First-principles data

monoclinic HfO$_{2}$ (P2$_{1}$/c), S substituting for O adjacent to interstitial N / HSE06 (remark: S_O–N_i(+5) can rearrange into a lower defect; S_O–N_i(+5) may not be converged; S_O–N_i can rearrange into a lower defect; N_i can rearrange into a lower defect; a level of S_O–N_i may be missing) / pairing energy (positive if bound) for (S$_\text{O}$-N$_\text{i}$)$^{5+}$ from S$_\text{O}^{2+}$ + N$_\text{i}^{3+}$ 0.28 eV